inward migration of atomic fluorine at the (110) surface of rhodium, F areal density 1.6 nm⁻², from the energetically preferred site in the top 2.15 Å to that 2.15–4.3 Å below the surface / BEEF-vdW on rescaled rev-vdW-DF2 geometries (remark: not checked against measurements; a host atom moved far off its site) / overall energy barrier without zero-point correction: 1.26 eV
fluorinated (-111) surface of monoclinic ZrO2 with 18.0 F atoms per nm², ligand transfer F* + HCOOH → HCOO* + HF, which hands HCOO to a top Zr atom (originally bonded to 5 F and 3 O), 1.33 nm^2 surface supercell / r²SCAN+rVV10 (remark: this method missed its lab check on barriers; the product has a lower form; the starting site has a lower form; the surface is metastable, as it has a lower form) / effective barrier including desorption, defined as the largest rise from any state to a later state: 1.42 eV
inward migration of H at the NiAl(100) surface with Al termination, 10.6 at./nm² of adsorbed H (7 per simulation cell), weakest-bound atom migrating from the shallower (≤ 2.15 Å) to the deeper (2.15–4.3 Å) subsurface region, most stable site in each, others as surface spectators / RPBE on rescaled rev-vdW-DF2 geometries (remark: not checked against measurements) / overall energy barrier without zero-point correction: 0.80 eV
Ta(110) with 0.8 F per nm² on its terrace, etch step *TaF + *F → TaF2(g) (the Ta is an adatom, and takes F from the terrace), 1.23 nm² cell / rev-vdW-DF2//r²SCAN+rVV10 (remark: not checked against measurements; a higher saddle may lie on the way; the open-shell product is less sure) / effective barrier including desorption, defined as the largest rise from any state to a later state: 5.16 eV
outward F transport at the C49-TiSi2(021) surface terminated by Si, axes a < c < b, 1.2 F atoms/nm², from its most stable site up to 2.37 Å deep to that on the surface / rev-vdW-DF2 (remark: not checked against measurements; the real surface would probably be partly covered by its own adatoms; a host atom moved far off its site; metastable, as a structure with a displaced host atom lies lower) / overall energy barrier without zero-point correction: 0.31 eV / ZPE correction to Ea: -0.01 eV / attempt frequency at 300 °C: 4.9e+12 s⁻¹
inward diffusion of H at hexagonal MoSi2(10-11) terminated by Si, H coverage 1.4 × 10¹⁴ cm⁻², on-surface → subsurface (to 2.15 Å depth), lowest-energy site for each / RPBE on rescaled rev-vdW-DF2 geometries (remark: not checked against measurements) / overall energy barrier without zero-point correction: 1.13 eV
hydroxylated monoclinic-phase HfO2 (-111), OH site density 2.3 per nm² terminal plus 2.3 per nm² bridging, reaction O-H* + Cu(acac)2 → O-Cu(acac)* + Hacac (first ligand exchange), periodic surface cell, 1.31 nm² / HSE06-D3(BJ)//r²SCAN+rVV10 (remark: r2SCAN+rVV10 missed its lab check on barriers; a higher saddle may lie on the way; a lower path may exist) / energetic span of the reaction path, desorption included (largest rise from any state to a later one): 2.03 eV
hydroxylated (0001) surface of α-Al2O3 with a bridging OH density of 15.3 nm⁻², reaction O-AlBr2* + H2O → O-AlBr(OH)* + HBr (co-reactant's ligand exchange; following O-H* + AlBr3 → O-AlBr2* + HBr; the grafted Al is bonded to one O and two OH of the surface), periodic surface cell, 1.37 nm² / rev-vdW-DF2//r²SCAN+rVV10 (remark: r2SCAN+rVV10 missed its lab check on barriers; a lower path may exist; other bonds change too; the saddle may be that of another motion) / energetic span of the reaction path, desorption included (largest rise from any state to a later one): 0.89 eV
(110)-oriented α-PdCl2, ligand transfer Cl* + Hacac → acac* + HCl, which hands acac to a top Pd atom (originally bonded to 4 Cl), 1.55 nm^2 surface supercell / rev-vdW-DF2//r²SCAN+rVV10 (remark: r2SCAN+rVV10 missed its lab check on barriers; a lower path may exist; the product has a lower form; the saddle may be that of another motion) / effective barrier including desorption, defined as the largest rise from any state to a later state: 2.44 eV
NH2/NH-terminated β-Si3N4(0001) (6.0 NH2 nm⁻², 6.0 NH nm⁻²), reaction N-H* + HfBr4 → N-HfBr3* + HBr (first ligand exchange), periodic surface cell, 1.50 nm² / HSE06-D3(BJ)//r²SCAN+rVV10 (remark: r2SCAN+rVV10 missed its lab check on barriers; a lower path may exist; the path ends above the lowest product, and the step's own rise may be far lower) / energetic span of the reaction path, desorption included (largest rise from any state to a later one): 1.21 eV
RuO2 (110) surface, no adsorbates, etch step *Ru + *OH + HBr(g) → *Ru-Br + H2O(g) (HBr turning OH into H2O; once the site has reacted with 1 HBr), 1.18 nm^2 surface supercell / RPBE//r²SCAN+rVV10 (remark: not checked against measurements; a better way to the gas may need less; its electronic state is in doubt; no saddle was found; r2SCAN+rVV10's magnetism here may be an artefact) / effective barrier including desorption, defined as the largest rise from any state to a later state: 1.38 eV
N in-diffusion at Al/Ru-terminated RuAl(110), N areal density 1.3 nm⁻², from the energetically preferred site in the top 2.15 Å to that 2.15–4.3 Å below the surface / RPBE on rescaled rev-vdW-DF2 geometries (remark: not checked against measurements) / overall energy barrier without zero-point correction: 1.28 eV